crystal	symmetry	theory	result
TlMnZrF7	Cmcm	r²SCAN+U	mean Bader basin volume (Tl) 29.7 Å³; mean Bader basin volume (Mn) 9.7 Å³; mean Bader basin volume (Zr) 9.5 Å³; mean Bader basin volume (F) 14.6 Å³
Na5AgCl6	C2/m	DFT (r2SCAN)	mean Bader basin volume (Na) 9.1 Å³; mean Bader basin volume (Ag) 20.0 Å³; mean Bader basin volume (Cl) 32.9 Å³
Au1 Ba6 Br2 I3	C2/m	r²SCAN+rVV10	mean Bader basin volume (Ba) 31.5 Å³; mean Bader basin volume (Au) 52.6 Å³; mean Bader basin volume (I) 51.4 Å³; mean Bader basin volume (Br) 39.4 Å³
Ag2 Cl6 I1 Tl1	P1	r²SCAN+rVV10	mean Bader basin volume (Tl) 18.1 Å³; mean Bader basin volume (Ag) 20.5 Å³; mean Bader basin volume (I) 35.2 Å³; mean Bader basin volume (Cl) 28.2 Å³
Na3Tl3GeI8	R-3m	r²SCAN+rVV10	mean Bader basin volume (Na) 10.2 Å³; mean Bader basin volume (Tl) 33.6 Å³; mean Bader basin volume (Ge) 20.1 Å³; mean Bader basin volume (I) 51.3 Å³
Br6 Ce1 Hg1	P-31m	r²SCAN+rVV10	mean Bader basin volume (Ce) 18.5 Å³; mean Bader basin volume (Hg) 20.9 Å³; mean Bader basin volume (Br) 37.7 Å³
Li2Mg[B6O7(OH)6]2·2H2O	P-1	r²SCAN+rVV10	mean Bader basin volume (Li) 3.3 Å³; mean Bader basin volume (Mg) 4.7 Å³; mean Bader basin volume (H) 1.8 Å³; mean Bader basin volume (B) 1.4 Å³; mean Bader basin volume (O) 15.7 Å³
Co1 Ge2 Sr1	R-3m	DFT (r2SCAN)	mean Bader basin volume (Sr) 19.5 Å³; mean Bader basin volume (Co) 16.2 Å³; mean Bader basin volume (Ge) 22.4 Å³
Cl6 Mn1 Sn1 Tl2	R-3	r²SCAN+U+rVV10	mean Bader basin volume (Tl) 32.6 Å³; mean Bader basin volume (Mn) 11.1 Å³; mean Bader basin volume (Sn) 21.4 Å³; mean Bader basin volume (Cl) 30.2 Å³
Co1 Sb1 Se3	Pnma	r²SCAN+rVV10	mean Bader basin volume (Co) 10.6 Å³; mean Bader basin volume (Sb) 22.8 Å³; mean Bader basin volume (Se) 24.4 Å³
La3Pt8Ge	R3m	DFT (r2SCAN)	mean Bader basin volume (La) 19.7 Å³; mean Bader basin volume (Pt) 20.2 Å³; mean Bader basin volume (Ge) 18.7 Å³
B2 Eu3 S6	C2/c	DFT (r2SCAN)	mean Bader basin volume (Eu) 19.8 Å³; mean Bader basin volume (B) 4.5 Å³; mean Bader basin volume (S) 29.2 Å³
Ni1 Pt5 Rh6	Immm	DFT (r2SCAN)	mean Bader basin volume (Ni) 10.2 Å³; mean Bader basin volume (Rh) 13.7 Å³; mean Bader basin volume (Pt) 15.7 Å³
La2Ir3PtAl4	P-4m2	DFT (r2SCAN)	mean Bader basin volume (La) 20.6 Å³; mean Bader basin volume (Ir) 31.7 Å³; mean Bader basin volume (Pt) 25.9 Å³; mean Bader basin volume (Al) 6.9 Å³
Au1 Ba8 P5	I-4	r²SCAN+rVV10	mean Bader basin volume (Ba) 28.3 Å³; mean Bader basin volume (Au) 39.7 Å³; mean Bader basin volume (P) 39.5 Å³
Ca6Sn2NSe	Fm-3m	r²SCAN+rVV10	mean Bader basin volume (Ca) 15.4 Å³; mean Bader basin volume (Sn) 61.8 Å³; mean Bader basin volume (N) 19.4 Å³; mean Bader basin volume (Se) 34.1 Å³